Simulation summary

Compound & Case & Method & Remark & Energy gained by binding 2 separate interstitial H atoms from 5.0 Å into a-SiO$_{2}$ (positive if bound), E$_{F}$ at the top of the a-InGaZnO$_{4}$ valence band [eV] \\
\hline
O vacancy with 2 added H near the a-SiO$_{2}$/a-InGaZnO$_{4}$ interface (model 2) & 0.5 angstroms inside the InGaZnO$_{4}$ (amorphous) from interface 1 & r²SCAN & one site in one model; includes a wider rearrangement of the stack; a lower structure may be missing; the passivant doesn't stay bonded at the defect; a nearby site is lower; a lower state of another sort isn't counted; an unsure charge correction; not checked against measurements & 1.28 \\